| Compound | Space group | System | Functional | Result |
|---|---|---|---|---|
| Sn3GeSi8 | Cm | -1% uniaxial strain along [010] | PET-OMAD-S (machine-learned potential) | strain energy per atom 0.725 meV atom⁻¹; uniaxial tensile stress (negative in compression) -1.006 GPa |
| willemite-II trisilicon tetranitride | - | -1.5% biaxial strain in the (110) plane | PBEsol | strain energy per atom 7.854 meV atom⁻¹; average in-plane stress (tensile positive) -8.795 GPa |